First-principles data

When Sr5Si3 in I4/mcm is calculated with GGA-PBEsol, the DOS near EF (about ±0.4 eV) is 0.482 states/eV per atom.
We ran GGA-PBEsol on a nickel dopant on a palladium site in Ga5Pd in I4/mcm (1 in every 4 substituted) and found that its unit-cell parameter a is 6.362 Å, its unit-cell edge length c is 9.878 Å, its average nearest-neighbor distance at the 10-coordinate dopant site is 2.572 Å and its ΔV/V (per-atom volumes) is -1.804 %.
We ran GGA-PBE on a (110)-oriented surface of anatase-type zirconium(IV) oxide (4.2 Å thick) (remark: doubtful: it includes the strain energy of another functional's geometry) and found that its γ_surf is 1.66 J m⁻². Experimentally, ZrO2 (monoclinic, P21/c) has a mean surface energy of 2.9 J/m² (surface enthalpy, hydrated surface, averaged over facets, calorimetry on nanoparticles).
We ran PET-OMat-S (machine-learned potential) on Sn2CGe in R3m and found that its volume is 22.8 Å³ per atom.
When a sheet of ordered In0.5Ga0.5Se in R3m (4L) is calculated with PBE+D3(BJ), the energy of cleavage is 0.31 J m⁻².
When BaMg2N2 in P2/m is calculated with PET-OMAD-S (machine-learned potential), the formation enthalpy is -0.40 eV/atom.
We ran PET-OMat-S (machine-learned potential) on TaVN2 in P-6 and found that its elastic stiffness constant C44 is 147.7 GPa, its highest Γ-point phonon frequency of the simulation cell is 680.8 1/cm, its polycrystalline Poisson's ratio ν (Hill average) is 0.279, its longitudinal wave velocity of the polycrystalline aggregate is 6.860 km s⁻¹, its shear sound speed (polycrystalline) is 3.797 km s⁻¹ and its ΘD (elastic) is 576.2 K.
We ran GGA-PBE on a (001) film of SnAuCu (film thickness ca. 13 Å, Miller indices {001} in the underlying tetragonal lattice, Pb substitution at the outermost Sn positions) (remark: doubtful) and found that its workfunction is 4.07 eV.